{"formula": "HfZrC2", "sg": "P4/mmm", "case": "at 300 K", "xc": "r2SCAN", "remark": "metallic, and in good metals electrons carry most of the heat; the lattice part leaves out scattering by electrons, so may be too high", "electronic thermal conductivity κ_e at room temperature estimated using the Wiedemann-Franz law [W/(m·K)]": 44, "a-axis lattice thermal conductivity [W/(m·K)]": 42, "b-direction phonon thermal conductivity k_ph [W/(m·K)]": 42, "c-axis phonon thermal conductivity k_ph [W/(m·K)]": 30}